According to WC, Cr$_\text{Zr}$ in zirconium silicide Zr$_2$Si in I4/mcm, No. 140 (25% Cr) has a DOS near E$_F$ (about ±0.4 eV) of 0.758 states/eV per atom, an electron spin polarization in an energy window around E$_F$ of 21.84 %, a net μ$_{spin}$ per cell of 1.412 Bohr magnetons and a largest on-site spin moment of 1.907 Bohr magnetons.